Calculated properties

Formula, System, Functional, Remark, Result
gas-phase reaction MoCl5 + Si(OOH)(OSiH3)3 → Mo(OOSi(OSiH3)3)Cl4 + HCl, second reactant: a molecular model of a hydroperoxide; surface modeled: silica, PW6B95-D3(BJ)//ωB97X-D3(BJ), "not checked against measurements; the new group bends back onto the metal, which a surface may not allow", heat of reaction ΔH at 298 K -39.3 kJ/mol
the gas-phase reaction BH2(OiPr) → BH2(OH) + propene, -, PBE0-D3(BJ), not checked against measurements, "heat of reaction at 298 K (ΔH, negative if exothermic) 77.3 kJ/mol; entropy of reaction at 298 K and 1 bar 170 J/(mol K)"
the gas-phase reaction BCl2(NHEt) → BCl2(NH2) + C2H4, -, r2SCAN-D4//PBE0-D3(BJ), not checked against measurements, "heat of reaction at 298 K (ΔH, negative if exothermic) 79.2 kJ/mol"
gas-phase reaction CH3C(CH2)NC(CH3)NC(CH3)CH3 → CH3C(CH2)NCCH3 + CH3C(CH3)N, -, ωB97M(2)//PBE0-D3(BJ), not checked against measurements, ΔH_rxn at 298 K 337.1 kJ/mol
gas-phase reaction Al(CH3CH(CH3)O)(C2H5)2 → AlH(CH3CH(CH3)O)(C2H5) + C2H4, -, r2SCAN+rVV10//PBE0-D3(BJ), the same calculation in ωB97M-V missed its lab check, ΔH_rxn at 298 K 128.2 kJ/mol
gas-phase reaction SiBrCl3 → SiCl3 + Br, -, r2SCAN-D4//PBE0-D3(BJ), -, ΔH_rxn at 298 K 368.6 kJ/mol
gas-phase reaction GeEt4 → GeHEt3 + C2H4, -, ωB97M(2)//PBE0-D3(BJ), not checked against measurements, "heat of reaction at 298 K (ΔH, negative if exothermic) 118.7 kJ/mol"
gas-phase reaction BH2(OH) → BH + H2O, -, r2SCAN-D4//PBE0-D3(BJ), not checked against measurements; the program warned about an electronic state, "heat of reaction at 298 K (ΔH, negative if exothermic) 509.5 kJ/mol"
the gas-phase reaction SiCl3OCH(CH2N(CH3)2)(CH3) → CH3N(CH2)CH3 + SiCl3OCHCH3, -, r2SCAN+rVV10//PBE0-D3(BJ), not checked against measurements, ΔH_rxn at 298 K 305.7 kJ/mol
gas-phase reaction AlH2(Me-amd) → AlH2 + Me-amd, "Me-amd: N,N'-dimethylacetamidinate", r2SCAN+rVV10//PBE0-D3(BJ), not checked against measurements, ΔH_rxn at 298 K 480.1 kJ/mol
vapor-phase conversion of Co(CH2CHCH2)(CO)2 into Co(CH2CHCH2)(SiH3)2(CO)2 via Si2H6 oxidative addition, -, PBE0-D3(BJ)//ωB97X-D3(BJ), the same calculation in ωB97M-V missed its lab check on transition metals' reaction enthalpies; the bond is only partly broken in the product, heat of reaction ΔH at 298 K -61.0 kJ/mol
gas-phase reaction Al(CH3CH(CH2)CH3)2I → Al(CH3CH(CH2)CH3)(CH3)I + CH3CHCH2, -, r2SCAN+rVV10//PBE0-D3(BJ), not checked against measurements, ΔH_rxn at 298 K 83.1 kJ/mol
gas-phase reaction Ti(OMe)4 + H2O → Ti(OH)(OMe)3 + MeOH, -, PBE0-D3(BJ), not checked against measurements, "heat of reaction at 298 K (ΔH, negative if exothermic) 11.2 kJ/mol; entropy of reaction at 298 K and 1 bar 25 J/(mol K)"
gas-phase reaction HfI4 + CH3OH → Hf(CH3O)I3 + HI, -, CCSD(T)//ωB97X-D3(BJ), the same calculation in ωB97M-V missed its lab check on transition metals' reaction enthalpies, heat of reaction ΔH at 298 K -23.2 kJ/mol
gas-phase reaction Zn(acac)2 + H2O → Zn(OH)(acac) + Hacac, acac: acetylacetonato, ωB97M(2)//PBE0-D3(BJ), not checked against measurements, "heat of reaction at 298 K (ΔH, negative if exothermic) 97.1 kJ/mol"
gas-phase reaction Sn(NEtMe)2 → Sn(NHMe)(NEtMe) + C2H4, -, CCSD(T)//PBE0-D3(BJ), not checked against measurements, "heat of reaction at 298 K (ΔH, negative if exothermic) 69.8 kJ/mol"
gas-phase reaction MoCl3 → MoCl2 + Cl, -, r2SCAN+rVV10//PBE0-D3(BJ), -, ΔH_rxn at 298 K 395.8 kJ/mol
gas-phase reaction cyclo[C(CH3)(SiH3)CHCHCHCH] → cyclo[C(CH2)CHCHCHCH] + SiH4, -, PBE0-D3(BJ), not checked against measurements, ΔH_rxn at 298 K 124.2 kJ/mol; entropy of reaction at 298 K and 1 bar 142 J/(mol K)
gas-phase reaction MoO2Br → MoO2 + Br, -, r2SCAN-D4//PBE0-D3(BJ), not checked against measurements, ΔH_rxn at 298 K 390.9 kJ/mol
gas-phase reaction ZrCl3(OiPr) → ZrHCl3 + Me2CO, -, PBE0-D3(BJ), not checked against measurements, "heat of reaction at 298 K (ΔH, negative if exothermic) 262.0 kJ/mol; entropy of reaction at 298 K and 1 bar 162 J/(mol K)"
gas-phase reaction NbBr5 + CH3OH → Nb(CH3O)Br4 + HBr, -, PBE0-D3(BJ)//ωB97X-D3(BJ), the same calculation in ωB97M-V missed its lab check on transition metals' reaction enthalpies, heat of reaction ΔH at 298 K -33.5 kJ/mol
the gas-phase reaction Zr(N(CH3)2)4 → Zr(N(CH3)2)3(CH3N) + CH3, -, ωB97M(2)//PBE0-D3(BJ), not checked against measurements, ΔH_rxn at 298 K 352.5 kJ/mol
the gas-phase reaction SiCl3(CH2CH2CH3) + cyclo[NHSiH2NHSiH2] → SiCl2(CH2CH2CH3)(NHSiH2NHSiH2Cl), second reactant: a molecular model of a silazane ring of two Si; surface modeled: silicon nitride, r2SCAN-D4//ωB97X-D3(BJ), not checked against measurements; a structure keeps a stray imaginary mode, heat of reaction ΔH at 298 K -122.3 kJ/mol
gas-phase ligand exchange SiCl4 + SiH2Cl2 → SiHCl3 + SiHCl3, -, PBE0-D3(BJ)//ωB97X-D3(BJ), not checked against measurements, heat of reaction ΔH at 298 K -7.1 kJ/mol
the gas-phase reaction Ta(CH3O)5 → TaO(CH3O)4 + CH3, -, r2SCAN+rVV10//PBE0-D3(BJ), not checked against measurements, ΔH_rxn at 298 K 329.6 kJ/mol
the gas-phase abstraction Al(C2H5)3 + OH → Al(C2H4)(C2H5)2 + H2O, -, CCSD(T)//ωB97X-D3(BJ), -, heat of reaction ΔH at 298 K -132.4 kJ/mol
gas-phase reaction SiCl3OCH(CH2N(CH3)2)(CH3) → CH3N(CH3)CH2C(CH3)O + SiHCl3, -, optB88-vdW//PBE0-D3(BJ), not checked against measurements, ΔH_rxn at 298 K 163.0 kJ/mol
gas-phase reaction SiH3OCH(CH3)2 → SiHOCH(CH3)2 + H2, -, optB88-vdW//PBE0-D3(BJ), not checked against measurements, ΔH_rxn at 298 K 159.6 kJ/mol
the gas-phase reaction MoO2F2 → MoO2F + F, -, ωB97M-V//PBE0-D3(BJ), -, ΔH_rxn at 298 K 540.8 kJ/mol
homogeneous gas-phase conversion of NbCl5 to Nb(N(CH3)2)Cl4 by ligand exchange with Al(N(CH3)2)3 releasing Al(N(CH3)2)2Cl, -, r2SCAN-D4//ωB97X-D3(BJ), not checked against measurements, heat of reaction ΔH at 298 K -82.9 kJ/mol
gas-phase addition of SiH2Cl2 to WOCl4 to form W(SiH2ClO)Cl5, -, ωB97M-V//ωB97X-D3(BJ), not checked against measurements, "heat of reaction ΔH at 298 K 11.0 kJ/mol; ΔG_rxn (100 °C, 1 bar) 71.7 kJ/mol; ΔG_rxn (200 °C, 1 bar) 89.1 kJ/mol; ΔG_rxn (300 °C, 1 bar) 106.4 kJ/mol; ΔG_rxn (400 °C, 1 bar) 123.7 kJ/mol"
gas-phase reaction BMe2(NHEt) → BHMe2 + HN=CHMe, -, PBE0-D3(BJ), not checked against measurements, "heat of reaction at 298 K (ΔH, negative if exothermic) 235.8 kJ/mol; entropy of reaction at 298 K and 1 bar 170 J/(mol K)"